First-principles data

## bare Ru(0001) surface, reaction Rh(acac)3 → C15H20O6Rh* + H* (by C-H scission; Rh(acac)3 = tris(acetylacetonato)rhodium) at a full inhibitor layer of aniline (bound by aniline → C6H6N* + ½ H2; 1.9 per nm²), 1.57 nm² cell, gas at 10 Pa
transition-state theory on rev-vdW-DF2//r2SCAN+rVV10 results
remark: not checked against measurements; assumes that the H is carried off; with estimated vibrations
log10 of the net rate per site in s⁻¹ at 150 °C, for this reaction in the absence of competing ones: -2.6
log10 of the net rate per site in s⁻¹ at 250 °C, for this reaction in the absence of competing ones: -3.2
log10 of the net rate per site in s⁻¹ at 350 °C, for this reaction in the absence of competing ones: -3.6